DFT results

According to PBEsol on rescaled r2SCAN geometries, an isolated 0.22 nm thick (111) slab of Ir (Fm3̄m, #225) (1 atomic layer, 300 K, current along [10-1]) (remark: not checked against measurements; the relaxation wasn't fully converged) has a Sharvin conductance per unit width of 10.3 G₀/nm, a Sharvin conductance per unit area of 3.60 ×10¹⁵ S/m², a Sharvin conductance per unit area relative to the bulk value of 1.76, a relative conductivity σ/σ_bulk (constant-τ approximation, same τ for both) of 1.59 and a percentage of ballistic conductance carried by majority-spin electrons of 35 %.

At the HSE06 on r2SCAN geometries level, an O atom (bonded to 3 In and 1 Ga; 3.75 Å from the defect) at interstitial H (charge +1; as a hydroxyl; nearest metals In at 2.6 Å, In at 2.6 Å, In at 3.0 Å, In at 3.1 Å and In at 3.2 Å) in amorphous In-Ga-Zn-O (In:Ga:Zn = 10:1:1) (remark: such values missed their lab check; a learned potential made the glass; includes a lasting rearrangement of the glass) shows a ¹⁷O C_Q of 1.91 MHz.

At the DFT (PBEsol) level, the band of the twist of CH2 bonded to C and Si (mixed with the rock of CH3 bonded to C; the higher in wavenumber of 2 such; one mode per cell) at the reacting site after the step Si-H* + Si(nPr)Cl3 → Si-Si(nPr)Cl2* + HCl on Si(100)-(2×1)-H phase with all dimers doubly occupied as H–Si–Si–H (1.2 nm² cell) (remark: not checked against measurements; the product may have lower forms; rough, from few k-points) shows an IR band intensity per simulation cell (sum over both field directions parallel to the surface) of 7.5 km/mol.

According to r2SCAN with semicore states, an O atom (bonded to 1 In and 1 Ga at 1.78 to 2.04 Å) in melt-quenched amorphous InGaZnO₄ (quench rate 3 K/ps) (defect-free, quenched sample 8) (remark: such values missed their lab check; a learned potential made the glass) has a ¹⁷O C_Q of -4.29 MHz.

According to rev-vdW-DF2, the reaction TiI4(g) + 8 SiH3Cl(g) → TiSi2(s) + 4 SiCl2(g) + 2 SiI2(g) + 12 H2(g) (remark: this method missed its lab check, putting depositions too far uphill) has an electronic energy change of the reaction, ΔE of 7.48 eV, a ΔG at 200 °C with each gas at 1 bar of 1.59 eV, a ΔG at 300 °C with each gas at 1 bar of 0.51 eV and a ΔG at 400 °C with each gas at 1 bar of -0.60 eV.

According to rev-vdW-DF2//r2SCAN+rVV10, tricarbonyl(cycloheptatriene)molybdenum adsorbed on amorphous SiO2 with 4.1 OH per nm² (1.45 nm² cell) (remark: not checked against measurements; one patch of a glass that a learned potential made; the slab has a lower form) has a molecular ΔE_ads (negative for binding) of -1.04 eV.

According to transition-state theory on rev-vdW-DF2//r2SCAN+rVV10, (cyclopentadienyl)tris(dimethylamido)hafnium adsorbed on a full inhibitor layer of pivalic acid (bound by tBuCOOH + OH* → C5H9O2* + H2O; 3.3 per nm²), less one molecule per cell, on a-HfO₂ with an OH site density of 6.7 sites/nm² (1.19 nm² cell, gas at 10 Pa) (remark: not checked against measurements; one patch of a glass that a learned potential made; with estimated vibrations) has a log₁₀ of the equilibrium fractional surface coverage of the undissociated molecule at 250 °C, reactions excluded of -7.6.

According to rev-vdW-DF2, CH₃* dissociation to CH₂* + H* on the CoAl(110) surface exposing both Al and Co (remark: this method missed its lab check) has an activation energy (Ea) relative to the adsorbed reactant state of 0.39 eV.